[DFT-HSE06] CrRh2 (0001) (space group #194), 12.7 Å film (remark: doubtful: it includes the strain energy of another functional's geometry): surface energy = 1.37 J/m²
[vdW-DF3-opt1] ordered Hf0.5Ti1.5Cu (110) (space group #99), 8.4 Å film (remark: doubtful: it includes the strain energy of another functional's geometry): surface energy = 2.19 J/m²
[EAM (force field)] Ni4Cu (110) (space group #87), 11.7 Å film: surface energy = 2.15 J/m²
[DFT-r2SCAN] BeCN2 (100) (space group #119), 8.9 Å film: surface energy = 0.51 J/m²
[r2SCAN+rVV10] BiGaO3 (space group Pmc21), (010) surface, 17.6 Å film: surface energy = 1.37 J/m²
[PET-OMAD-S (machine-learned potential)] germanium monosulfide (11-20) (space group #160), 7.5 Å film: surface energy = 0.29 J/m²
[DFT-HSE06] IrAuSn4 (101) (space group #123), 3.8 Å film (remark: doubtful: it includes the strain energy of another functional's geometry): surface energy = 0.65 J/m²
[PET-OMat-S (machine-learned potential)] Nb5Ru (110) (space group #123), 4.5 Å film: surface energy = 2.17 J/m²
[DFT (LDA)] Ca2MgO3 (001) (space group #71), 4.9 Å film (remark: doubtful: it includes the strain energy of another functional's geometry): surface energy = 1.81 J/m²
[PET-OMat-S (machine-learned potential)] TbTlSe2 (space group R-3m), (11-20) surface, 4.1 Å film: surface energy = 0.36 J/m²
[PET-OMat-S (machine-learned potential)] BaPdTe (110) (space group #109), 11.4 Å film: surface energy = 0.45 J/m²
[DFT-r2SCAN] WNi3Zn2 (101) (space group #123), 12.9 Å film: surface energy = 2.38 J/m²